ordered In0.2Ga0.8P in R3m was studied in HSE06 (remark: without LO-TO splitting), where its highest Γ-point phonon frequency equals 393 cm-1.

AlBiSe in P21/m (+1.2% uniaxial strain along [010]) was studied in rVV10 (remark: without LO-TO splitting), where its highest Γ-point phonon frequency equals 362 cm-1.

Zn3Se2Te in P3m1 was studied in PET-OMat-S (machine-learned potential) (remark: without LO-TO splitting), where its highest Γ-point phonon frequency equals 215 cm-1.

Sc2MgGeO6 in P-3m1 (under biaxial strain of -0.8% in the (0001) plane) was studied in rigid-ion Morse (force field) (remark: without LO-TO splitting), where its highest Γ-point phonon frequency equals 930 cm-1.

Within PBEsol, ordered FrCl0.25Br0.75 in Pm-3m (remark: without LO-TO splitting) is found to have a highest Γ-point phonon frequency of 74 cm-1.

InGaAt6 in C2 was studied in PET-MAD-S 1.6+D3(BJ) (machine-learned potential) (remark: without LO-TO splitting), where its highest Γ-point phonon frequency equals 162 cm-1.

Al4GeHfO10 in Amm2 (under an applied pressure of 10 GPa) was studied in PBEsol (remark: without LO-TO splitting), where its highest Γ-point phonon frequency equals 923 cm-1.

Within HSE06, SrMgZn2 in R-3m (remark: without LO-TO splitting) is found to have a highest Γ-point phonon frequency of 270 cm-1.

Within rVV10, HgSbO2F in P21/m (in the unit cell of CdSbO2F) (remark: doubtful: a control may not isolate what it is meant to, or may not be quite as described; without LO-TO splitting) is found to have a highest Γ-point phonon frequency of 613 cm-1.

Within PBEsol, AlLaLi2O4 in I-42m ((110) in-plane biaxial strain of +2.4%, no out-of-plane cell relaxation) (remark: without LO-TO splitting) is found to have a highest Γ-point phonon frequency of 651 cm-1.

TiAg3 in P63/mmc (-2% biaxial strain in the (0001) plane) was studied in EAM (force field) (remark: without LO-TO splitting), where its highest Γ-point phonon frequency equals 244 cm-1.

Ga2NiCuCa in I-4m2 was studied in PBEsol (remark: without LO-TO splitting), where its highest Γ-point phonon frequency equals 242 cm-1.